crystal; symmetry; system; method; work function Φ [eV]
Nb3SnSe2S6; -; sheet; GGA-PBEsol; 5.33
TiVO4; #65; (010) face, 12.9 Å thick film; r2SCAN meta-GGA; 5.52